DFT results

At the r²SCAN+rVV10 level, EuSiF6 (R-3) (remark: the magnetic order is undecided) shows a magnetic moment per atom of 0.88 μB/atom.
According to DFT-HSE06, Cs2GeI6 (Fm-3m, no. 225) has a theoretical minimum direct energy gap of 0.09 eV.
At the DFT-r2SCAN level, K4Te2(CO3) (P-6m2, no. 187) shows an average volume per atom of 27.3 A^3/atom.
At the DFT-r2SCAN level, CaCr2O4 (P21/m) shows a density of 4.24 g/cm³, a formation energy with respect to competing phases of -59 meV atom⁻¹ and a cohesion energy of 5.64 eV per atom. As measured, CaCr2O4 (β, Pnma) has a density of 4.87 g/cm³.
At the r²SCAN+rVV10 level, PdCl3 (C2/c) shows a density of 4.01 g/cm³, a formation energy with respect to competing phases of -39 meV atom⁻¹ and a cohesion energy of 2.76 eV per atom.
According to r²SCAN+U, LiSrLaFeO6 (F-43m, no. 216) has an enthalpy of formation of -2.37 eV per atom.
According to DFT-PBE, Cs2Au2SnS4 (Fddd) has a density of 5.03 g/cm³, a formation energy with respect to competing phases of -22 meV atom⁻¹ and a cohesion energy of 3.28 eV per atom.
At the DFT-PBE level, ScGa2 (Imma, no. 74) shows a magnetic moment per atom of 0.00 μB/atom.